DFT results

bare tungsten(110), reaction MoCp2H2 → MoC10H10* + H* + H* (in which further bonds part too; MoCp2H2 = bis(cyclopentadienyl)dihydridomolybdenum), 1.13 nm² periodic slab, gas held at 10 Pa by transition-state theory on r²SCAN+rVV10 (remark: this method missed its lab check on sticking probabilities; assumes that the H is carried off; no saddle was found; other bonds change too; the adsorbed molecule has a nearly broken bond; the path is probably at a poor site; with estimated vibrations) -> base-10 logarithm of the per-site net rate in s⁻¹ at 150 °C, assuming no competing reactions 2.5, base-10 logarithm of the per-site net rate in s⁻¹ at 250 °C, assuming no competing reactions 4.1, base-10 logarithm of the per-site net rate in s⁻¹ at 350 °C, assuming no competing reactions 4.1, base-10 logarithm of the per-site net rate in s⁻¹ at 450 °C, assuming no competing reactions 4.1
bare copper(111), reaction Zr(NMe2)4 → Zr(NMe2)3* + NMe2* (Zr(NMe2)4 = tetrakis(dimethylamido)zirconium) at a full inhibitor layer of acetic acid (bound by AcOH → C2H3O2* + ½ H2; 6.7 per nm²), 1.48 nm² periodic slab, gas held at 10 Pa by transition-state theory on optB88-vdW//r²SCAN+rVV10 (remark: not checked against measurements; a surface atom is drawn up, over an unknown barrier; an unconfirmed saddle; the inhibitors move aside, over an unknown barrier; the product can fall back, so it assumes a further step that takes 1 s; with estimated vibrations) -> base-10 logarithm of the per-site net rate in s⁻¹ at 150 °C, assuming no competing reactions -16.3, base-10 logarithm of the per-site net rate in s⁻¹ at 250 °C, assuming no competing reactions -16.6, base-10 logarithm of the per-site net rate in s⁻¹ at 350 °C, assuming no competing reactions -16.7
NH2/NH-terminated amorphous Si3N4 (4.3 NH2/nm², 4.3 NH/nm²), reaction N-H* + EtI → N-C2H5* + HI (EtI = iodoethane), 1.16 nm² periodic slab, gas held at 10 Pa by transition-state theory on HSE06-D3(BJ)//r²SCAN+rVV10 (remark: r2SCAN+rVV10 missed its lab check on sticking probabilities; its edge-sharing tetrahedra may be unusually reactive; one patch of a glass that a learned potential made; the adsorbed product is no minimum; the slab has a lower form) -> base-10 logarithm of the per-site net rate in s⁻¹ at 150 °C, assuming no competing reactions -8.7, base-10 logarithm of the per-site net rate in s⁻¹ at 250 °C, assuming no competing reactions -7.0, base-10 logarithm of the per-site net rate in s⁻¹ at 350 °C, assuming no competing reactions -5.8, base-10 logarithm of the per-site net rate in s⁻¹ at 450 °C, assuming no competing reactions -4.9
amorphous SiO2 with 4.1 OH per nm², reaction O-H* + AlMe2(OiPr) → O-AlMe(OiPr)* + CH4 (AlMe2(OiPr) = isopropoxodimethylaluminium) at a full inhibitor layer of acetic acid (bound by AcOH + OH* → C2H3O2* + H2O; 3.4 per nm²), 1.45 nm² cell, gas at 10 Pa by transition-state theory on optB88-vdW//r²SCAN+rVV10 (remark: not checked against measurements; an unconfirmed saddle; one patch of a glass that a learned potential made; the separated products may be too high; the slab has a lower form; with estimated vibrations) -> base-10 logarithm of the per-site net rate in s⁻¹ at 150 °C, assuming no competing reactions 0.2, base-10 logarithm of the per-site net rate in s⁻¹ at 250 °C, assuming no competing reactions 0.5, base-10 logarithm of the per-site net rate in s⁻¹ at 350 °C, assuming no competing reactions 0.0
bare ruthenium(0001), reaction Ru(cymene)(chd) → Ru(cymene)* + chd* (Ru(cymene)(chd) = (1,3-cyclohexadiene)(p-cymene)ruthenium), 1.01 nm² periodic slab, gas held at 10 Pa by transition-state theory on optB88-vdW//r²SCAN+rVV10 (remark: r2SCAN+rVV10 missed its lab check on sticking probabilities; a higher saddle may lie on the way; crowded by its periodic images; the adsorbed molecule has a nearly broken bond) -> base-10 logarithm of the per-site net rate in s⁻¹ at 150 °C, assuming no competing reactions 4.1, base-10 logarithm of the per-site net rate in s⁻¹ at 250 °C, assuming no competing reactions 4.1, base-10 logarithm of the per-site net rate in s⁻¹ at 350 °C, assuming no competing reactions 4.1, base-10 logarithm of the per-site net rate in s⁻¹ at 450 °C, assuming no competing reactions 4.0
amorphous Al2O3 with 7.2 OH per nm², reaction O-H* + AlMe3 → O-AlMe2* + CH4 (AlMe3 = trimethylaluminium) at a full inhibitor layer of (dimethylamino)trimethylsilane (bound by SiMe3(NMe2) + H* → SiC3H9* + C2H7N; 2.7 per nm²), 1.11 nm² cell, gas at 10 Pa by transition-state theory on HSE06-D3(BJ)//r²SCAN+rVV10 (remark: not checked against measurements; one patch of a glass that a learned potential made; the slab has a lower form; with estimated vibrations) -> base-10 logarithm of the per-site net rate in s⁻¹ at 150 °C, assuming no competing reactions 1.1, base-10 logarithm of the per-site net rate in s⁻¹ at 250 °C, assuming no competing reactions 0.4, base-10 logarithm of the per-site net rate in s⁻¹ at 350 °C, assuming no competing reactions 0.0
amorphous HfO2 with 6.7 OH per nm², carrying the product of MoOCl4 → MoOCl3* + Cl*, reaction MoOCl3* + H2 → MoHCl3(OH)* (with further changes of bonds), 1.19 nm² cell, gas at 10 Pa by transition-state theory on rev-vdW-DF2//r²SCAN+rVV10 (remark: not checked against measurements; one patch of a glass that a learned potential made; other bonds change too; the precursor's own reaction is doubtful; the product can fall back, so it assumes a further step that takes 1 s; the reference surface relaxed to a lower form; with estimated vibrations) -> base-10 logarithm of the per-site net rate in s⁻¹ at 150 °C, assuming no competing reactions -18.3, base-10 logarithm of the per-site net rate in s⁻¹ at 250 °C, assuming no competing reactions -14.5, base-10 logarithm of the per-site net rate in s⁻¹ at 350 °C, assuming no competing reactions -13.7, base-10 logarithm of the per-site net rate in s⁻¹ at 450 °C, assuming no competing reactions -13.5
bare molybdenum(110), reaction MoO2Cl2 → MoO2Cl* + Cl* at a full inhibitor layer of butanal (bound by butanal → C4H7O* + ½ H2; 5.9 per nm²), less one molecule per cell,, 1.54 nm² periodic slab, gas held at 10 Pa by transition-state theory on rev-vdW-DF2//r²SCAN+rVV10 (remark: not checked against measurements; from a constrained structure, not a true saddle; the adsorbed precursor is ionized, so this holds only at about one per cell; the product can fall back, so it assumes a further step that takes 1 s; the top may be a constrained point on the way into the layer; with estimated vibrations) -> base-10 logarithm of the per-site net rate in s⁻¹ at 250 °C, assuming no competing reactions -6.2, base-10 logarithm of the per-site net rate in s⁻¹ at 400 °C, assuming no competing reactions -8.0, base-10 logarithm of the per-site net rate in s⁻¹ at 550 °C, assuming no competing reactions -9.1
TiN (100), bare, reaction Ru(tmm)(CO)3 → Ru(tmm)(CO)2* + CO* (Ru(tmm)(CO)3 = tricarbonyl(trimethylenemethane)ruthenium) at a full inhibitor layer of trimethoxy(propyl)silane (bound by Si(nPr)(OMe)3 → SiC5H13O2* + CH3O*; 1.7 per nm²), 1.78 nm² periodic slab, gas held at 10 Pa by transition-state theory on rev-vdW-DF2//r²SCAN+rVV10 (remark: not checked against measurements; its electronic state is in doubt; no saddle was found; the product can fall back, so it assumes a further step that takes 1 s; the products lie above the transition state; with estimated vibrations) -> base-10 logarithm of the per-site net rate in s⁻¹ at 150 °C, assuming no competing reactions -18.1, base-10 logarithm of the per-site net rate in s⁻¹ at 250 °C, assuming no competing reactions -17.3, base-10 logarithm of the per-site net rate in s⁻¹ at 350 °C, assuming no competing reactions -16.6
clean (010) surface of orthorhombic NiSi (Pnma, b < a and b < c), reaction Ru(tmm)(CO)3 → Ru(tmm)(CO)2* + CO* (with further changes of bonds; Ru(tmm)(CO)3 = tricarbonyl(trimethylenemethane)ruthenium), 1.13 nm² periodic slab, gas held at 10 Pa by transition-state theory on r²SCAN+rVV10 (remark: this method missed its lab check on sticking probabilities; a lower, reacted state exists; other bonds change too; the adsorbed molecule has a nearly broken bond; the product can fall back, so it assumes a further step that takes 1 s; the slab has a lower form) -> base-10 logarithm of the per-site net rate in s⁻¹ at 150 °C, assuming no competing reactions 3.5, base-10 logarithm of the per-site net rate in s⁻¹ at 250 °C, assuming no competing reactions 2.9, base-10 logarithm of the per-site net rate in s⁻¹ at 350 °C, assuming no competing reactions 2.2, base-10 logarithm of the per-site net rate in s⁻¹ at 450 °C, assuming no competing reactions 0.3
amorphous Ta2O5 with 4.7 OH per nm², reaction Ru(tmm)(CO)3 → Ru(tmm)(CO)2* + CO (Ru(tmm)(CO)3 = tricarbonyl(trimethylenemethane)ruthenium) at a full inhibitor layer of acetylacetone (enol) (bound by Hacac + OH* → C5H7O2* + H2O; 3.1 per nm²), 1.27 nm² cell, gas at 10 Pa by transition-state theory on r²SCAN+rVV10 (remark: not checked against measurements; an unconfirmed saddle; one patch of a glass that a learned potential made; the slab has a lower form; with estimated vibrations) -> base-10 logarithm of the per-site net rate in s⁻¹ at 150 °C, assuming no competing reactions -17.1, base-10 logarithm of the per-site net rate in s⁻¹ at 250 °C, assuming no competing reactions -14.0, base-10 logarithm of the per-site net rate in s⁻¹ at 350 °C, assuming no competing reactions -11.9
Cu2O(100) with 5.6 bridging OH per nm² (a model of copper's native oxide), reaction CoCp(CO)2 → C7H4CoO2* + H* (by C-H scission; CoCp(CO)2 = dicarbonyl(cyclopentadienyl)cobalt), 1.43 nm² cell, gas at 10 Pa by transition-state theory on optB88-vdW//r²SCAN+rVV10 (remark: r2SCAN+rVV10 missed its lab check on sticking probabilities; a by-product's leaving isn't counted; the product can fall back, so it assumes a further step that takes 1 s; with estimated vibrations) -> base-10 logarithm of the per-site net rate in s⁻¹ at 150 °C, assuming no competing reactions -6.7, base-10 logarithm of the per-site net rate in s⁻¹ at 250 °C, assuming no competing reactions -5.8, base-10 logarithm of the per-site net rate in s⁻¹ at 350 °C, assuming no competing reactions -6.8, base-10 logarithm of the per-site net rate in s⁻¹ at 450 °C, assuming no competing reactions -7.7
hydroxylated m-ZrO2(-111) slab carrying 4.5 bridging OH per nm², reaction O-H* + HfCp2Cl2 → O-Hf(C5H5)Cl2* + CpH (HfCp2Cl2 = dichlorobis(cyclopentadienyl)hafnium), 1.33 nm² periodic slab, gas held at 10 Pa by transition-state theory on rev-vdW-DF2//r²SCAN+rVV10 (remark: this method missed its lab check on sticking probabilities; a higher saddle may lie on the way; a lower path may exist; includes a rearrangement of the surface; other bonds change too; with estimated vibrations) -> base-10 logarithm of the per-site net rate in s⁻¹ at 150 °C, assuming no competing reactions -1.2, base-10 logarithm of the per-site net rate in s⁻¹ at 250 °C, assuming no competing reactions -0.7, base-10 logarithm of the per-site net rate in s⁻¹ at 350 °C, assuming no competing reactions -0.9, base-10 logarithm of the per-site net rate in s⁻¹ at 450 °C, assuming no competing reactions -1.0
bare WC(0001), ending in W, reaction Hf(NMe2)4 → C8H23HfN4* + H* (by C-H scission; Hf(NMe2)4 = tetrakis(dimethylamido)hafnium), 0.88 nm² periodic slab, gas held at 10 Pa by transition-state theory on optB88-vdW//r²SCAN+rVV10 (remark: r2SCAN+rVV10 missed its lab check on sticking probabilities; crowded by its periodic images) -> base-10 logarithm of the per-site net rate in s⁻¹ at 150 °C, assuming no competing reactions 4.1, base-10 logarithm of the per-site net rate in s⁻¹ at 250 °C, assuming no competing reactions 4.1, base-10 logarithm of the per-site net rate in s⁻¹ at 350 °C, assuming no competing reactions 4.0, base-10 logarithm of the per-site net rate in s⁻¹ at 450 °C, assuming no competing reactions 4.0